Computed values

Q: What does DFT-r2SCAN give for monoclinic Sn2IrY2 (space group No. 12)?
A: The Drude plasma energy ħΩ_p is 2.83 eV, the RMS Fermi velocity is 4.10 ×10⁵ m/s, the electrical resistivity times electron MFP is 27.3 ×10⁻¹⁶ Ω m², the lowest free-carrier plasma energy is 2.27 eV, the maximum plasma energy ħω_p is 3.47 eV and the figure of merit ρλ along the optimal transport axis is 20.0 ×10⁻¹⁶ Ω m².

Task: estimate the DFT-r2SCAN result for K3CuF7 (space group P4/mbm).
Answer: Drude plasma energy ħΩ_p 0.34 eV, RMS Fermi velocity 0.33 ×10⁵ m/s, electrical resistivity times electron MFP 164 ×10⁻¹⁶ Ω m², lowest free-carrier plasma energy 0.22 eV, maximum plasma energy ħω_p 0.39 eV and figure of merit ρλ along the optimal transport axis 140 ×10⁻¹⁶ Ω m²

Q: What does DFT-r2SCAN give for tetragonal Co2MgB2 (space group No. 139)?
A: The E_f is -0.2 eV atom⁻¹.

Q: What does r2SCAN+rVV10 give for La4PtTe2Se (space group P2/m)?
A: The C46 is 8.6 GPa.

Q: What does DFT-r2SCAN give for rhombohedral ZrTb3Li3S8 (space group No. 166)?
A: The closest Zr–S contact distance is 2.59 Å, the closest Li–S contact distance is 2.71 Å and the closest Tb–S contact distance is 2.73 Å.

Task: estimate the DFT-r2SCAN result for tetragonal Ga2ZnMg (space group No. 123).
Answer: energy width ΔE of the hyperbolic window 0.00 eV and average interband ε₂ between 800 and 2500 nm 44

Task: estimate the r2SCAN shifted to the HSE06 gap result for orthorhombic Sc2Se2S (space group No. 71).
Answer: calculated blueshift of the absorption onset from the bandgap 0.69 eV, threshold energy for direct absorption of 10 per micrometer 2.47 eV, optical absorption coefficient for vertical transitions at a wavelength of 589 nm 3.9 per μm and ideal solar conversion efficiency of a 0.5 micron thick PV cell without phonon-assisted absorption 13.9 %

Task: estimate the DFT-r2SCAN result for Ti4SnSbN2 (space group P-6m2) (remark: metallic, and in good metals electrons carry most of the heat).
Answer: Pugh ratio (K/G) 2.26, longitudinal elastic wave velocity (v_l) 6.03 km/s, shear wave velocity 3.18 km/s, Debye velocity 3.55 km/s, Debye characteristic temperature 434 K and minimum lattice thermal conductivity 1.2 W m-1 K-1

Q: What does r2SCAN shifted to the HSE06 gap give for orthorhombic ZrSr7N6 (space group No. 60)?
A: The static refractive index n(0) is 2.38, the optical permittivity ε_opt is 5.67, the index of refraction at 589 nm is 2.62, the zero-frequency electronic birefringence Δn(0) is 0.028, the Δn at 589 nm is 0.025 and the threshold energy for direct absorption of 1 per micrometer is 2.29 eV.

Q: What does DFT-r2SCAN give for tetragonal GaZrY2N (space group No. 123)?
A: The V/N is 20 A^3/atom.

Q: What does DFT-r2SCAN give for cubic Co7Mg4P6 (space group No. 229)?
A: The Mg-site V_zz is 2.79 ×10²¹ V/m², the Mg quadrupolar asymmetry parameter η_Q is 0.00, the magnitude of e²qQ/h at the Mg site is 13.4 MHz, the highest Mg NQR frequency is 4.02 MHz, the P-site V_zz is 0.26 ×10²¹ V/m² and the P quadrupolar asymmetry parameter η_Q is 0.00.

Task: estimate the DFT-r2SCAN result for Mg2Pd4Sn3 (space group C2/m).
Answer: real permittivity ε′ at 633 nm -4.9 and imaginary dielectric function ε_2(633 nm) 15

Task: estimate the r2SCAN+rVV10 result for Ba2AgInTe5 (space group Cmc21).
Answer: E_f -1.0 eV atom⁻¹

Q: What does DFT-r2SCAN give for tetragonal Rh4Sc4Y5 (space group No. 87)?
A: The per-atom electron population of the occupied Y(4d) states is 2.0, the barycentre of the filled part of the Y 4d band referenced to the Fermi energy is -1.83 eV, the per-atom electron population of the occupied Sc(3d) states is 1.8, the barycentre of the filled part of the Sc 3d band referenced to the Fermi energy is -1.77 eV, the per-atom electron population of the occupied Rh(4d) states is 8.5 and the barycentre of the filled part of the Rh 4d band referenced to the Fermi energy is -2.64 eV.

Q: What does DFT-r2SCAN give for monoclinic Np2AgLi3S6 (space group No. 12)?
A: The calculated minimum direct band gap is 0.54 eV and the calculated E_g (with SOC) is 0.41 eV.

Task: estimate the r2SCAN+rVV10 result for monoclinic C2H6NaO3PSe (space group No. 14).
Answer: E_f -0.9 eV atom⁻¹

Task: estimate the r2SCAN+U result for triclinic V3Cr2Li5O10 (space group No. 2).
Answer: closest V–O contact distance 1.92 Å, closest Cr–O contact distance 1.94 Å and closest Li–O contact distance 1.98 Å

Task: estimate the r2SCAN+U result for monoclinic Co5Ca6O15 (space group No. 5).
Answer: closest Co–O contact distance 1.83 Å and closest Ca–O contact distance 2.31 Å

Q: What does DFT-r2SCAN give for WNi2Rh (space group Pnma)?
A: The V/N is 12 A^3/atom.

Task: estimate the r2SCAN+rVV10 result for hexagonal Ca5Sb3 (space group No. 193).
Answer: closest Ca–Sb contact distance 3.08 Å

Task: estimate the DFT-r2SCAN result for Nb2N (space group Pnnm).
Answer: unscreened Drude ħω_p 5.23 eV, minimum principal-axis bare plasma energy ħω_p,min 4.75 eV, energy of the lowest plasmon mode 20.60 eV, solar absorptance of an opaque sample 43 %, visible transmittance T_vis at a film thickness of 10 nm 22 % and energy width ΔE of the hyperbolic window 0.00 eV

Task: estimate the r2SCAN+rVV10 result for tetragonal Au2Cs3Br7 (space group No. 139).
Answer: ε_2 at 0.5 eV excluding the intraband (Drude) term 6.3, ε_2 at 0.75 eV excluding the intraband (Drude) term 3.6, ε_2 at 1 eV excluding the intraband (Drude) term 5.3, ε_2 at 1.25 eV excluding the intraband (Drude) term 6.8, ε_2 at 1.5 eV excluding the intraband (Drude) term 4.0 and ε_2 at 2 eV excluding the intraband (Drude) term 0.95

Task: estimate the DFT-r2SCAN result for HfTa2Ru3 (space group Cmmm).
Answer: Drude plasma energy ħΩ_p 4.93 eV, RMS Fermi velocity 4.35 ×10⁵ m/s, electrical resistivity times electron MFP 9.84 ×10⁻¹⁶ Ω m², lowest free-carrier plasma energy 4.17 eV, maximum plasma energy ħω_p 5.27 eV and figure of merit ρλ along the optimal transport axis 8.48 ×10⁻¹⁶ Ω m²

Task: estimate the r2SCAN+rVV10 shifted to the HSE06 gap result for tetragonal Sr2OTe (space group No. 129).
Answer: static refractive index n(0) 2.18, optical permittivity ε_opt 4.77, index of refraction at 589 nm 2.30, zero-frequency electronic birefringence Δn(0) 0.068, Δn at 589 nm 0.098 and ν_d 14

Q: What does DFT-r2SCAN give for tetragonal Al2Cu2Sc (space group No. 139)?
A: The reflectivity for light of wavelength 450 nm is 39 %, the reflectivity for light of wavelength 550 nm is 40 %, the reflectivity for light of wavelength 633 nm is 51 % and the reflectivity for light of wavelength 650 nm is 55 %.

Q: What does r2SCAN+rVV10 give for orthorhombic NbBaKS4 (space group No. 62)?
A: The per-atom electron population of the occupied K(3p) states is 6.0, the occupied K 3p band center relative to the valence band maximum is -13.09 eV, the per-atom electron population of the occupied Ba(5p) states is 6.0, the occupied Ba 5p band center relative to the valence band maximum is -12.03 eV, the per-atom electron population of the occupied Nb(4d) states is 3.9 and the per-atom electron population of the occupied S(3p) states is 4.8.

Task: estimate the DFT-r2SCAN result for monoclinic Pd3NiTiZrHfAs4 (space group No. 6).
Answer: Ni-site V_zz 3.36 ×10²¹ V/m², Ni quadrupolar asymmetry parameter η_Q 0.24, magnitude of e²qQ/h at the Ni site 13.1 MHz and highest Ni NQR frequency 6.63 MHz

Q: What does DFT-r2SCAN give for the Mössbauer hyperfine parameters of 99Ru in hexagonal Ru3Fe3MgP4 (space group No. 187)?
A: The isomer shift at Ru nuclei with respect to a metallic Ru absorber is -0.42 mm/s.

Q: What does DFT-r2SCAN give for monoclinic WOs3K2O12 (space group No. 8)?
A: The E_f is -1.6 eV atom⁻¹.

Task: estimate the DFT-r2SCAN result for monoclinic Zn2Cu2Sr (space group No. 15).
Answer: magnitude of e²qQ/h at the Cu site 24.5 MHz, highest Cu NQR frequency 12.3 MHz, Zn-site V_zz 6.05 ×10²¹ V/m², Zn quadrupolar asymmetry parameter η_Q 0.96, magnitude of e²qQ/h at the Zn site 17.9 MHz and highest Zn NQR frequency 4.76 MHz

Q: What does DFT-HSE06 give for tetragonal GaNi14As (space group No. 123)?
A: The calculated energy band gap is 0.0 eV.

Q: What does DFT-HSE06 give for orthorhombic Pb2Cs3Cl4F3 (space group No. 44)?
A: The calculated energy band gap is 4.1 eV.